First-principles data

orthorhombic In₅Ca in Immm by DFT (r2SCAN) → imaginary part of the interband dielectric function at 0.5 eV 129, imaginary part of the interband dielectric function at 0.75 eV 95, imaginary part of the interband dielectric function at 1 eV 83, imaginary part of the interband dielectric function at 1.25 eV 57, imaginary part of the interband dielectric function at 1.5 eV 39, imaginary part of the interband dielectric function at 2 eV 17
tetragonal IrRhFe₂ in P4/mmm by DFT (r2SCAN) → imaginary part of the interband dielectric function at 0.5 eV 43, imaginary part of the interband dielectric function at 0.75 eV 45, imaginary part of the interband dielectric function at 1 eV 54, imaginary part of the interband dielectric function at 1.25 eV 52, imaginary part of the interband dielectric function at 1.5 eV 43, imaginary part of the interband dielectric function at 2 eV 54
hexagonal Nb₄SiC₃ in P6₃/mmc by DFT (r2SCAN) → imaginary part of the interband dielectric function at 3 eV 14, imaginary part of the interband dielectric function at 5 eV 11
orthorhombic Ni₅Si₂ in Cccm by DFT (r2SCAN) → imaginary part of the interband dielectric function at 3 eV 9.4, imaginary part of the interband dielectric function at 5 eV 8.0
Ag6InGa8 in R-3 by DFT (r2SCAN) → imaginary part of the interband dielectric function at 3 eV 9.3, imaginary part of the interband dielectric function at 5 eV 3.4
orthorhombic Ga₂ZnSrGe in Imm2 by DFT (r2SCAN) → imaginary part of the interband dielectric function at 0.5 eV 56, imaginary part of the interband dielectric function at 0.75 eV 23, imaginary part of the interband dielectric function at 1 eV 18, imaginary part of the interband dielectric function at 1.25 eV 15, imaginary part of the interband dielectric function at 1.5 eV 21, imaginary part of the interband dielectric function at 2 eV 25
orthorhombic Co₈Ca₃B₆ in Fmmm by DFT (r2SCAN) → imaginary part of the interband dielectric function at 0.5 eV 34, imaginary part of the interband dielectric function at 0.75 eV 31, imaginary part of the interband dielectric function at 1 eV 32, imaginary part of the interband dielectric function at 1.25 eV 25, imaginary part of the interband dielectric function at 1.5 eV 22, imaginary part of the interband dielectric function at 2 eV 17
tetragonal IrNiO₄ in I4₁md by r²SCAN+U → imaginary part of the interband dielectric function at 3 eV 3.7, imaginary part of the interband dielectric function at 5 eV 3.7